Computed values

We ran harmonic transition-state theory on rev-vdW-DF2 on the dissociation of adsorbed Ta(CH3O)5(NH) to adsorbed Ta(CH3O)4(NH) and CH3O on N-terminated ε-TaN(10-11) (remark: this method missed its lab check on barriers) and found that its log10(k_1/s⁻¹), forward step, T = 200 °C is 11.6, its log10(k_1/s⁻¹), forward step, T = 300 °C is 11.8, its log10(k_1/s⁻¹), forward step, T = 400 °C is 11.9 and its 300 °C reverse rate constant per site at unit coverages, log10(k/s⁻¹) is -0.6.
We ran PBEsol ΔSCF on r2SCAN geometries on the Y_La–Zr_La pair in hexagonal lanthanum oxide (space group P-3m1, #164) (charge -1, atom: Y with 6 O at 2.21 to 2.45 Å, part of the defect) (remark: such values missed their lab check, which had only other elements) and found that its Y 3d binding energy minus that of yttrium substituting for lanthanum in charge state 0 is -0.51 eV.